DFT results

## TiNbSnB3 in P-6m2
DFT (r2SCAN) results
volumetric mass density: 6.78 g/cc
ΔE vs. competing phases: 117 meV atom⁻¹
E_coh per atom: 6.22 eV per atom
electronic DOS g(EF): 0.31 per eV per atom

## monoclinic TiZr2Hf2C3N2 in C2/m
DFT (r2SCAN) results
volumetric mass density: 9.06 g/cc

## hexagonal TaLiO2 in P63/mmc
r²SCAN+rVV10 results
volumetric mass density: 9.73 g/cc
ΔE vs. competing phases: -43 meV atom⁻¹
E_coh per atom: 6.55 eV per atom

## tetragonal LaSrPSe in P4/mmm
DFT (r2SCAN) results
volumetric mass density: 4.79 g/cc
ΔE vs. competing phases: 62 meV atom⁻¹
E_coh per atom: 4.95 eV per atom

## Fe4Pt5 in I4/mmm
DFT (r2SCAN) results
volumetric mass density: 15.57 g/cc
ΔE vs. competing phases: 83 meV atom⁻¹
E_coh per atom: 5.48 eV per atom
electronic DOS g(EF): 0.77 per eV per atom

## orthorhombic InCaKI4 in Pnma
DFT (r2SCAN) results
volumetric mass density: 3.89 g/cc
E_coh per atom: 2.90 eV per atom

## FeReO5 in C2/c
r²SCAN+U+rVV10 results
volumetric mass density: 5.07 g/cc
ΔE vs. competing phases: 97 meV atom⁻¹

## KPd5 in P6/mmm
DFT (r2SCAN) results
volumetric mass density: 8.52 g/cc
E_coh per atom: 3.51 eV per atom
electronic DOS g(EF): 0.872 per eV per atom

## cubic PtLaSb in F-43m
DFT (r2SCAN) results
volumetric mass density: 9.47 g/cc
ΔE vs. competing phases: 43 meV atom⁻¹
E_coh per atom: 5.35 eV per atom

## Ge6Si3P4S12 in P-43m
DFT (r2SCAN) results
volumetric mass density: 1.36 g/cc
ΔE vs. competing phases: 46 meV atom⁻¹
E_coh per atom: 3.84 eV per atom

## monoclinic AlInO3 in C2/m
DFT (r2SCAN) results
volumetric mass density: 5.35 g/cc
ΔE vs. competing phases: 37 meV atom⁻¹
E_coh per atom: 5.45 eV per atom

## trigonal Hf2CN4 in P-3m1
DFT (r2SCAN) results
volumetric mass density: 8.20 g/cc
ΔE vs. competing phases: -41 meV atom⁻¹
E_coh per atom: 6.94 eV per atom

## monoclinic OsRe16MoAs42 in Cm
r²SCAN+rVV10 results
volumetric mass density: 10.52 g/cc
ΔE vs. competing phases: 20 meV atom⁻¹
E_coh per atom: 4.58 eV per atom
electronic DOS g(EF): 0.34 per eV per atom

## tetragonal AlMg2CuTe4 in I-42m
r²SCAN+rVV10 results
volumetric mass density: 4.48 g/cc
ΔE vs. competing phases: 26 meV atom⁻¹
E_coh per atom: 3.38 eV per atom

## orthorhombic PdSc2Ge6 in Cmce
BEEF-vdW results
volumetric mass density: 6.09 g/cc
electronic DOS g(EF): 0.28 per eV per atom

## rhombohedral TiMn2NiO6 in R-3
r²SCAN+U results
volumetric mass density: 5.09 g/cc
ΔE vs. competing phases: 40 meV atom⁻¹

## orthorhombic NbO5As in P212121
DFT (r2SCAN) results
volumetric mass density: 3.75 g/cc
ΔE vs. competing phases: 12 meV atom⁻¹
E_coh per atom: 5.46 eV per atom

## hexagonal InNbTaC in P63/mmc
DFT (r2SCAN) results
volumetric mass density: 10.30 g/cc
ΔE vs. competing phases: 7 meV atom⁻¹
E_coh per atom: 6.59 eV per atom
electronic DOS g(EF): 0.38 per eV per atom

## orthorhombic Al2Ag3Ba in Cmcm
DFT (r2SCAN) results
volumetric mass density: 6.36 g/cc
ΔE vs. competing phases: -15 meV atom⁻¹
E_coh per atom: 3.26 eV per atom
electronic DOS g(EF): 0.45 per eV per atom

## tetragonal Nb3AgBa2O10 in I-4m2
DFT (r2SCAN) results
volumetric mass density: 5.70 g/cc
ΔE vs. competing phases: 50 meV atom⁻¹
E_coh per atom: 6.23 eV per atom

## monoclinic Al12Y5PbN18 in Pm, spin-restricted
r²SCANh results
volumetric mass density: 4.57 g/cc

## orthorhombic Co9La2Si in Immm
DFT (r2SCAN) results
volumetric mass density: 7.85 g/cc
ΔE vs. competing phases: 120 meV atom⁻¹
E_coh per atom: 4.64 eV per atom
electronic DOS g(EF): 0.90 per eV per atom

## triclinic Bi7PmLa7IO32 in P1
DFT (PBEsol) results
volumetric mass density: 7.65 g/cc
ΔE vs. competing phases: 40 meV atom⁻¹

## monoclinic Al2Cu2Te3Se in C2
r²SCAN+rVV10 results
volumetric mass density: 5.22 g/cc
ΔE vs. competing phases: 13 meV atom⁻¹
E_coh per atom: 3.70 eV per atom

## triclinic Nb8Ag5O24 in P1
DFT (r2SCAN) results
volumetric mass density: 5.91 g/cc
ΔE vs. competing phases: 32 meV atom⁻¹
E_coh per atom: 5.83 eV per atom
electronic DOS g(EF): 0.18 per eV per atom

## tetragonal GaBAs2 in I-42d
DFT (r2SCAN) results
volumetric mass density: 5.40 g/cc
ΔE vs. competing phases: 114 meV atom⁻¹
E_coh per atom: 3.87 eV per atom

## orthorhombic Nb2GeN in Cmcm
DFT (r2SCAN) results
volumetric mass density: 8.25 g/cc
ΔE vs. competing phases: 223 meV atom⁻¹
E_coh per atom: 6.05 eV per atom
electronic DOS g(EF): 0.45 per eV per atom

## K3Sr2NbO6 in Fddd
DFT (r2SCAN) results
volumetric mass density: 4.15 g/cc
ΔE vs. competing phases: 19 meV atom⁻¹
E_coh per atom: 5.03 eV per atom

## orthorhombic Cu23O12 in P222
r²SCAN+U+rVV10 results
volumetric mass density: 6.26 g/cc
ΔE vs. competing phases: 33 meV atom⁻¹
electronic DOS g(EF): 0.16 per eV per atom

## Rb2ZnZrSeS3 in Cm
DFT (r2SCAN) results
volumetric mass density: 4.05 g/cc
ΔE vs. competing phases: 60 meV atom⁻¹
E_coh per atom: 3.97 eV per atom

## Ga15SbAs16 in I-43m
DFT (r2SCAN) results
volumetric mass density: 5.24 g/cc
E_coh per atom: 3.21 eV per atom
electronic DOS g(EF): 0.019 per eV per atom

## monoclinic Mg5GdSr5LiO12 in P21
DFT (r2SCAN) results
volumetric mass density: 4.87 g/cc
ΔE vs. competing phases: 87 meV atom⁻¹
E_coh per atom: 5.29 eV per atom